Simulation summary

| Crystal | Symmetry | Case | Method | Remark | Isotropic hyperfine coupling constant of ¹⁷⁷Hf [MHz] | ¹⁷⁷Hf dipolar HFC A_dip (A∥ = A_iso + 2A_dip) [MHz] |
|---|---|---|---|---|---|---|
| monoclinic hafnium(IV) oxide | P2_1/c | Ta_Hf–Ba_Hf pair, charge -2, spin 1/2, about C1 symmetry, nucleus: Hf with 7 O at 2.04 to 2.23 Å, 3.38 Å from the atom with the most spin | r2SCAN on HSE06 geometries | hardly checked against measurements for such a metal; the isotropic part lacks core polarization | 20.0 | -0.30 |